{"formula": "Fe2Co", "sg": "Fmmm", "case": "(010) surface, 7.9 Å film", "xc": "DFT-PBEsol", "magnetic moment per atom [μ_B/atom]": 2.3}
{"formula": "rock-salt PbSe", "sg": "Fm-3m", "case": "(110) surface, 4.4 Å film", "xc": "DFT-PBE", "surface energy [J/m²]": 0.2}
{"formula": "Br1 Cd3 Cl3 F2", "sg": "No. 42", "xc": "DFT-PBEsol", "calculated E_g [eV]": 2.3}
{"formula": "rhombohedral antimony triiodide", "case": "2D slab, 2-layer", "xc": "PBE+D3(BJ)", "CBM effective mass [m0]": 0.35}
{"formula": "Ni3AuIn2", "sg": "I4mm", "case": "(100) surface, 5.8 Å film", "xc": "MACE-MPA-0 (machine-learned potential)", "surface energy [J/m²]": 1.1}
{"formula": "bcc Fe", "sg": "Im-3m", "xc": "DFT-PBE", "magnetic moment per atom [μ_B/atom]": 2.2, "expt.": "saturation moment per atom 2.22 μB (ground state)"}
{"formula": "rutile-type calcium bromide", "case": "neutral calcium vacancy defect, bromine-rich, 24 atoms/cell", "xc": "DFT-r2SCAN", "E_f [eV]": 2.1}
{"formula": "TiWCN", "sg": "P3m1", "xc": "DFT-PBEsol", "density of states within about 0.2 eV of the Fermi energy [states/eV per atom]": 0.547, "avg. Fermi velocity v_F [10⁵ m/s]": 2.387}